First-principles data

r2SCAN meta-GGA gives the Fe-Co compound Fe5Co3 [C2] a DOS at the Fermi level of 0.34 per eV per atom.